First-principles data

La2FeMnO6 in Fm-3m
functional: AM05
density of states within about 0.2 eV of the Fermi level: 0.414 states/eV per atom
spin polarisation near the Fermi level: -56.97 %
largest spin moment on one atom: 2.830 μB

NbMoPt₆ in P6̄m2, hexagonal, +1% uniaxial strain parallel to [0001]
functional: optB88-vdW
density of states within about 0.2 eV of the Fermi level: 0.581 states/eV per atom
energy relative to the unstrained cell: 1.454 meV/atom
uniaxial stress, positive in tension: 3.031 GPa

Hf₅Co₄Ni in P4/mmm, tetragonal
functional: PBEsol
density of states within about 0.2 eV of the Fermi level: 0.977 states/eV per atom
largest spin moment on one atom: 0.002 μB

Hf₂NSe in Pmm2, orthorhombic
functional: MS2
density of states within about 0.2 eV of the Fermi level: 0.466 states/eV per atom
mean Fermi velocity: 3.776 10⁵ m/s

Mo₃Ag in P2/m, monoclinic, +3% [100] uniaxial strain, lateral dimensions fixed
functional: LDA
density of states within about 0.2 eV of the Fermi level: 0.753 states/eV per atom
energy relative to the unstrained cell: 13.46 meV/atom
uniaxial stress, positive in tension: 9.378 GPa

Ag₅CuSn₂ in Pmm2, orthorhombic, (100) plane strained biaxially by -3%, remaining dimensions unchanged
functional: PBEsol
density of states within about 0.2 eV of the Fermi level: 0.233 states/eV per atom
energy relative to the unstrained cell: 26.75 meV/atom
mean in-plane stress, positive in tension: -8.748 GPa

Hf₃TiN₄ in Pm3̄m, cubic, +1.5% [111] uniaxial strain, lateral dimensions fixed
functional: PBE
density of states within about 0.2 eV of the Fermi level: 0.404 states/eV per atom
energy relative to the unstrained cell: 2.937 meV/atom
uniaxial stress, positive in tension: 6.281 GPa

Ti₂NbVN₄ in R3m, rhombohedral, +3% (101̄0) biaxial strain
functional: BLYP
density of states within about 0.2 eV of the Fermi level: 0.569 states/eV per atom